Simulation summary

Q: What does rev-vdW-DF2 give for Al(CH3)F2 surface species on an Al3Ti(110) slab with aluminum termination (remark: this method missed its lab check)?
A: The adsorption energy (negative values indicate binding) is -1.85 eV and the formation energy taking Al(s), CH4(g), HF(g) and H2(g) as the reference states is -3.90 eV.

Q: What does RPBE-D3//r²SCAN+rVV10 give for SbH3 adsorbed on α-cristobalite SiO2(101) with 4.9 single silanols per nm² (coverage 0.61 per nm², intact) (remark: the same calculation in r2SCAN+rVV10 missed its lab check)?
A: The E_ads (negative for stable adsorption) is -0.25 eV.